Simulation summary

dissociative (e,2e) reaction of gas-phase S(O)H leading to neutral SH and the O⁺ ion
functional: PBE0-D3(BJ)//ωB97X-D3(BJ)
remark: not checked against measurements
Eth (thermochemical, 0 K): 18.07 eV